Computed values

Crystal	Space group	System	Functional	Remark	Mean electron mass [m_e]
PbAt2	P6_3mc	-	SCAN	-	0.22
GaInSSe	Pmn2_1	-	r2SCAN meta-GGA	doubtful: it relaxed to a cell whose proportions differ from the given one's by over 8%	0.42
Li2SeI6	R-3	-	MS0	-	0.98
GeS2	P4_2/nmc	-	HSE06+D3(BJ)	-	0.24
InAl3P3As	Pm	-	MS2	-	0.42
RbBr2Cl	Cm	-	DFT-LDA	-	0.74
ZrSe2Cl2	C2/m	-	r2SCAN+D3(BJ)	-	0.47
Ga6PSb5	C2	-	r2SCAN meta-GGA	-	0.04
ZnCdSi2As4	I-4	-	vdW-DF3-opt2	-	0.05
Ga3Al3Sb2PAs3	Cm	-	DFT (PBEsol)	doubtful	0.23
Rh3IrP8	P1	-	r2SCAN meta-GGA	-	1.33
TaAg2CuSSe3	Cm	-	r2SCAN meta-GGA	-	1.11
Ag3AsS4	I-42m	-	DFT (PBEsol)	doubtful: the gap is so narrow that the bands may be inverted	0.06
ScTeI	Pmmn	sheet, 3 layers	r2SCAN+D3(BJ)	doubtful	1.20
SnTiHfS6	Cm	two-dimensional structure, 3 layers	TASK	-	0.59
Au3CuBa2P8	C2	-	r2SCAN meta-GGA	doubtful	0.30
ZrS2Br2	P-1	two-dimensional structure, 4 layers	rVV10	doubtful	3.35
AgCuNa4Cl6	Cmmm	-	DFT (PBEsol)	-	0.37
MgCaP2Te3Se3	P1	-	r2SCAN+D3(BJ)	doubtful	0.62
Ga4In2Te3S3	Cm	two-dimensional structure, 2 layers	HSE06+D3(BJ)	-	0.28
H3OBr	R3m	-	DFT-LDA	-	0.37
Sr2SnI6	C2/m	sheet, 2 layers	r2SCAN+rVV10	-	0.50
CdPb4S5	I4/m	-	DFT (PBEsol)	-	0.20
AlTlFr2F6	Fm-3m	-	r2SCAN meta-GGA	-	1.08